Simulation summary

orthorhombic Si₂Mo₂CN [Cmmm] | DFT-PBE | calculated electronic band gap: 0.0 eV
tetragonal ordered Sc₀.₅Ga₀.₅N [P4/mmm], with the lattice vectors of ScAlN₂ | DFT-HSE06 | calculated electronic band gap: 1.0 eV
Ge2CO6 [C2] | HSE06@PBE | calculated electronic band gap: 5.7 eV
Bi3Se2S [P-3m1] | DFT (LDA) | calculated electronic band gap: 0.0 eV
trigonal ordered TiSeS₀.₅Te₀.₅ [P3m1], pressure: 4 GPa | PBE+D3(BJ) | calculated electronic band gap: 0.0 eV
monoclinic SnWO₅ [Pm] | HSE06@PBE | calculated electronic band gap: 2.3 eV
rhombohedral ordered Ge₀.₂Si₀.₈C [R3m] | PBEsol+D3 | calculated electronic band gap: 1.6 eV
cubic ordered Ba₀.₅Ca₀.₅TiO₃ [Fm-3m] | WC | calculated electronic band gap: 1.8 eV